Calculated properties

Q: What does HSE06 hybrid DFT give for the point defect Ti(Ga) in gallium monophosphide (net spin 0 μB at charge +1 and 1 μB at charge 0) (remark: such energies were too low in their lab check)?
A: The vertical emission energy if radiative (electron capture at charge +1) is 1.53 eV, the vertical photoionization energy (electron release from charge 0) is 1.84 eV, the vertical emission energy if radiative (hole capture at charge 0) is 0.41 eV and the vertical photoionization energy (hole release from charge +1) is 0.73 eV.